First-principles data

Crystal  System  Theory  Remark  C-O bond length within the adsorbate [Å]
Rh(CH2CHCH2)(CO)2 adsorbed on Si-terminated MnP-type RhSi(011) (axes b < a < c) precovered with 3.8 CH2CHCH2 per nm²  1.58 nm² cell  rev-vdW-DF2  the layer has a lower arrangement that the search missed  1.19